Simulation summary

Q: What does r2SCAN+U give for Li4FeNbO6 (C2)?
A: The mean Bader charge (Li) is 0.90 e, the mean Bader charge (Fe) is 1.88 e, the mean Bader charge (Nb) is 2.82 e and the mean Bader charge (O) is -1.39 e.

Q: What does r²SCAN give for ThH2S (Pmmn)?
A: The mean Bader charge (Th) is 2.37 e, the mean Bader charge (H) is -0.59 e and the mean Bader charge (S) is -1.19 e.

Q: What does r²SCAN give for Mg₅Rh₆As (Immm)?
A: The mean Bader charge (Mg) is 1.59 e, the mean Bader charge (Rh) is -1.32 e and the mean Bader charge (As) is -0.03 e.

Q: What does r²SCAN give for LiLa₂Rh₄As₃ (P-4m2)?
A: The mean Bader charge (Li) is 0.84 e, the mean Bader charge (La) is 1.57 e, the mean Bader charge (Rh) is -0.65 e and the mean Bader charge (As) is -0.46 e.

Q: What does r²SCAN give for SrInSn₃ (Pnma)?
A: The mean Bader charge (Sr) is 1.40 e, the mean Bader charge (In) is -0.01 e and the mean Bader charge (Sn) is -0.46 e.

Q: What does r2SCAN+rVV10 give for C₃H₁₄FGe₂InN₂O₇ (P-1)?
A: The mean Bader charge (F) is -0.75 e.

Q: What does r²SCAN give for Ce₆Pt₁₁In₁₄ (C2/m)?
A: The mean Bader charge (Ce) is 1.49 e, the mean Bader charge (Pt) is -1.35 e and the mean Bader charge (In) is 0.43 e.

Task: estimate the r²SCAN result for Co₁₂Pt₁₇ (I-43m).
Answer: mean Bader charge (Co) 0.51 e and mean Bader charge (Pt) -0.36 e

Q: What does r²SCAN give for MgCuAl₃ (Pnma)?
A: The mean Bader charge (Mg) is 1.51 e, the mean Bader charge (Cu) is -3.17 e and the mean Bader charge (Al) is 0.55 e.

Task: estimate the r2SCAN+U result for Nd₂NiO₄ (I4/mmm).
Answer: mean Bader charge (Nd) 2.16 e, mean Bader charge (Ni) 1.26 e and mean Bader charge (O) -1.39 e

Task: estimate the r²SCAN result for Li3Tb2YSe6 (C2/m).
Answer: mean Bader charge (Li) 0.91 e, mean Bader charge (Tb) 1.88 e, mean Bader charge (Y) 1.96 e and mean Bader charge (Se) -1.41 e

Q: What does r2SCAN+rVV10 give for TaC₂H₆TeCl₅ (Cmc2₁)?
A: The mean Bader charge (Ta) is 2.48 e, the mean Bader charge (C) is -0.37 e, the mean Bader charge (H) is 0.08 e, the mean Bader charge (Te) is 0.56 e and the mean Bader charge (Cl) is -0.56 e.